Calculated properties

When the (001) surface of KNaTe (No. 62) (18.5 Å thick film) is calculated with PBEsol, the specific surface energy is 0.3 J/m2. We ran PBE on the (100) surface of ferroelectric orthorhombic O₂Zr (5.3 Å thick film) (remark: doubtful: it includes the strain energy of another functional's geometry) and found that its specific surface energy is 1.0 J/m2. When O2Zr (phase not stated) is measured, the mean surface energy is 0.6 J/m². We ran r2SCAN on the (100) surface of NbO₄Y (No. 4) (15.3 Å thick film) and found that its specific surface energy is 1.1 J/m2. We ran PET-OMAD-S (machine-learned potential) on the (001) surface of GaPd₂ (No. 62) (3.9 Å thick film) and found that its specific surface energy is 1.6 J/m2.